Calculated properties

formula & space group & system & theory & N(EF) per atom of the conductor [states/(eV atom)] \\
\hline
molybdenum monophosphide (MoP) & P-6m2 & unsupported 3.02-nm-thick nanosheet with (0001) faces, made, ordered array of 5.5 nitrogen adatoms per nm² on the upper face of 19 atomic layers ending in molybdenum on both sides & PBEsol on rescaled r2SCAN geometries & 0.495 \\